Calculated properties

ZrMn2Cu3 in P4/mmm, No. 123 by DFT (r2SCAN) → density of states within about 0.4 eV of the Fermi energy 0.758 states/eV per atom, spin polarization ratio near the Fermi energy 2.08 %, largest local spin magnetic moment μ_spin 3.752 Bohr magnetons
HfRhPb in Pnma, No. 62 by DFT (PBEsol) → density of states within about 0.4 eV of the Fermi energy 0.554 states/eV per atom
Pb4GeSi7 in P3m1, No. 156, at 4 GPa by DFT (r2SCAN) (remark: doubtful: the cell's symmetry or starting geometry may have kept it from a lower structure) → density of states within about 0.4 eV of the Fermi energy 0.395 states/eV per atom
Ag12CuIn3 in P4/mmm, No. 123, -1.2% uniaxial strain along [110] by DFT (r2SCAN) → density of states within about 0.4 eV of the Fermi energy 0.297 states/eV per atom, σ (uniaxial, tension positive) -1.408 GPa
Hg5Al2 in C2/c, No. 15 by DFT (r2SCAN) → density of states within about 0.4 eV of the Fermi energy 0.334 states/eV per atom
Sb3Se4 in P63/m by PBEsol+D4+SOC → density of states within about 0.4 eV of the Fermi energy 0.436 states/eV per atom
Cr2MoVN4 in P3m1, No. 156, P3m1 order with 4% unlike pairs by AM05 → density of states within about 0.4 eV of the Fermi energy 0.574 states/eV per atom
LaNi12B6 in R-3m, No. 166 by DFT (PBEsol) → density of states within about 0.4 eV of the Fermi energy 0.529 states/eV per atom, Hill-averaged shear modulus G_H 105.0 GPa, Hill-averaged Young's modulus 270.1 GPa, C11 352.9 GPa, C12 146.4 GPa, C13 140.4 GPa